Simulation summary

2H-stacked WSe2 (P63/mmc) in which molybdenum substitutes for 4.17% of the tungsten atoms (impurity density 6.7×10²⁰ cm⁻³), bulk layered crystal, periodic array of neutral dopants, at the undoped r2SCAN+rVV10 lattice, no spin-orbit coupling; TASK on r2SCAN+rVV10 geometries (remark: not checked against measurements); energy of the conduction valley at 0.25 of the way from K to H relative to the band edge (undoped host): 0.096 eV; change on doping in the energy of the conduction valley at 0.25 of the way from K to H relative to the band edge: 0.014 eV; depth of the valence valley at K below the valence band edge (undoped host): 0.222 eV; change on doping in the depth of the valence valley at K below the valence band edge: 0.002 eV
2H-stacked WSe2 (P63/mmc) in which oxygen substitutes for 1% of the selenium atoms (impurity density 3.2×10²⁰ cm⁻³), bulk layered crystal, periodic array of neutral dopants, at the undoped r2SCAN+rVV10 lattice, no spin-orbit coupling; LAK on r2SCAN+rVV10 geometries (remark: not checked against measurements); energy of the conduction valley at 0.25 of the way from K to H relative to the band edge (undoped host): 0.261 eV; change on doping in the energy of the conduction valley at 0.25 of the way from K to H relative to the band edge: -0.022 eV; depth of the valence valley at K below the valence band edge (undoped host): 0.222 eV; change on doping in the depth of the valence valley at K below the valence band edge: 0.032 eV
2H-stacked WS2 (P63/mmc) in which zirconium substitutes for 4.17% of the tungsten atoms (impurity density 7.7×10²⁰ cm⁻³), bulk layered crystal, periodic array of neutral dopants, at the undoped r2SCAN+rVV10 lattice, no spin-orbit coupling; LAK on r2SCAN+rVV10 geometries (remark: not checked against measurements; its carriers just fill a band of the ordered array, and might be free in a random alloy); energy of the conduction valley at 0.25 of the way from K to H relative to the band edge (undoped host): 0.163 eV; change on doping in the energy of the conduction valley at 0.25 of the way from K to H relative to the band edge: 0.033 eV